DFT results

| formula | space group | theory | result | measured |
|---|---|---|---|---|
| CrWO3 | R-3, no. 148 | r2SCAN+U | density ρ 9.26 g/cm³ | - |
| CsCl-type TiFe | - | r2SCAN | density ρ 6.79 g/cm³; ΔE vs. competing phases -49 meV atom⁻¹; E_coh 4.90 eV atom⁻¹; total DOS at the Fermi energy 0.19 per eV per atom | density 6.5 g/cm³ (CsCl type) |
| anti-K2NiF4-type Ba4Sb2O | - | r2SCAN+rVV10 | density ρ 5.35 g/cm³; ΔE vs. competing phases -63 meV atom⁻¹; E_coh 4.29 eV atom⁻¹ | - |
| CsCl-type CoBe | - | r2SCAN | density ρ 6.62 g/cm³; ΔE vs. competing phases 4 meV atom⁻¹; E_coh 4.44 eV atom⁻¹; total DOS at the Fermi energy 0.85 per eV per atom | density 6.307 g/cm³ (X-ray density) |
| Pr2CBr | P63/mmc | r2SCAN | density ρ 6.46 g/cm³; ΔE vs. competing phases -66 meV atom⁻¹; total DOS at the Fermi energy 0.40 per eV per atom | - |
| RbFe2F6 | P42/mmc | r2SCAN+U | density ρ 3.91 g/cm³; ΔE vs. competing phases 25 meV atom⁻¹ | - |
| Cr4O | C222, no. 21 | r2SCAN | density ρ 6.07 g/cm³; ΔE vs. competing phases 179 meV atom⁻¹; E_coh 3.98 eV atom⁻¹; total DOS at the Fermi energy 0.07 per eV per atom | - |
| B2 VMn | - | r2SCAN | density ρ 6.68 g/cm³; ΔE vs. competing phases -57 meV atom⁻¹; E_coh 4.17 eV atom⁻¹; total DOS at the Fermi energy 0.62 per eV per atom | - |